With collision theory for hard spheres 5 Å across, we obtain for the gas-phase oxidative-addition pathway from Ru(CO)$_3$ + HBr to RuHBr(CO)$_3$ (remark: not checked against measurements; no saddle was found, and the real rate may be far lower; may be far slower at low pressure) a log10 of an upper bound on the rate constant in cm³ molecule⁻¹ s⁻¹ (100 °C, high-pressure limit) of -9.5, a log10 of an upper bound on the rate constant in cm³ molecule⁻¹ s⁻¹ (200 °C, high-pressure limit) of -9.5, a log10 of an upper bound on the rate constant in cm³ molecule⁻¹ s⁻¹ (300 °C, high-pressure limit) of -9.4 and a log10 of an upper bound on the rate constant in cm³ molecule⁻¹ s⁻¹ (400 °C, high-pressure limit) of -9.4.

Calculations on the P$_{Zn}$ defect in ordered Mg$_{0.25}$Zn$_{0.75}$Se in P$\bar{4}$3m, no. 215 (ordered phase of the alloy) with HSE yield a distance from the P atom to its nearest neighbour, Se (charge +3) of 2.25 Å, a displacement of the P atom from the lattice site (charge +3) of 0.03 Å, a distance from the P atom to its nearest neighbour, Se (charge +2) of 2.37 Å, a displacement of the P atom from the lattice site (charge +2) of 0.01 Å, a distance from the P atom to its nearest neighbour, Se (charge +1) of 2.48 Å and a displacement of the P atom from the lattice site (charge +1) of 0.01 Å.

Calculations on gaseous Ru(Me-amd)(SiHCl2)(CO)2 (Me-amd: N,N'-dimethylacetamidinate) with ωB97X-V yield a dipole moment of 4.91 D.

With LAK on r²SCAN geometries, we obtain for an O atom (bonded to 4 Zn; 3.45 Å from the defect) at an O vacancy with one H 3.7 Å away (charge -1; as H on metal; the missing O was bonded to 1 In and 2 Zn; the metals nearest to the vacant site are Zn at 1.7 Å, In at 1.8 Å, Zn at 1.8 Å, Zn at 3.0 Å and In at 3.4 Å) in a-InZnO (In:Zn = 2:1) (remark: such values missed their lab check; a learned potential made the glass; it may ionize in a larger cell; metals trap two of the electrons, and in HSE06 such forms are almost never as stable as charge +1) a quadrupole coupling C_Q of ¹⁷O of 2.93 MHz.

Calculations on the recoil ejection of Br from the surface of aminated monoclinic HfO2(001), with 3.8 bridging NH2 and 3.8 bridging OH per nm², then modified (NH2 replaced by Br: 2.8 per nm²) (T = 0 K, cell area A = 1.06 nm², outward recoil ⊥ surface, Br bound to 2 substrate Hf atoms, height −0.15 Å relative to the topmost atom) with r²SCAN molecular dynamics (remark: not checked against measurements; it probably comes clear as an ion, and the cost of making it neutral is counted) yield an outward kinetic energy left to the Br once it has escaped (estimated after a recoil of 5.984 eV) of 0.09 eV.

With HISS, we obtain for a nearest-neighbor N$_{O}$–Si$_{Ga}$ pair in InGaZnO$_4$ in P2/m, no. 10 (ordered cations, at the O site with nearest neighbours 2 Ga + 2 Zn (d$_{avg}$ = 2.03 Å), spin moment 1 μB in the +1 charge state and 0 μB in the 0 charge state) (remark: such values missed their lab check) a relaxation energy (charge +1, from the geometry of charge 0) of 1.34 eV, a Huang Rhys factor (charge +1, from the geometry of charge 0) of 46, an effective phonon energy (charge +1, along the +1/0 configuration coordinate) of 26 meV, a relaxation energy (charge 0, from the geometry of charge +1) of 1.37 eV, a Huang Rhys factor (charge 0, from the geometry of charge +1) of 46 and an effective phonon energy (charge 0, along the +1/0 configuration coordinate) of 26 meV.

Calculations on solid Fe(C9H12Br)2 (C9H12Br has SMILES CC(C)(C)[c-]1ccc(Br)c1) (molecular crystal, space group P21/c, Z = 4 in the primitive cell) with rev-vdW-DF2 yield a mean Fe-C bond length of 2.038 Å, a shortest intermolecular C-H contact of 2.69 Å, a shortest intermolecular Br-H contact of 2.89 Å and a shortest intermolecular H-H contact of 2.25 Å.

Calculations on a Si dangling bond (backed by two Si and one O) near the interface of HfO2 on Si(001) (0.4 Å into the Si from interface 1, the upper (001) face of Si against HfO2, total charge 0, reaction: Si• + H2 → Si-H + H) with HISS (remark: one path at one site in one model; an end point may not be fully relaxed; the same calculation in HSE06 missed its lab check) yield a reaction energy from separated reactants to separated products of 0.85 eV.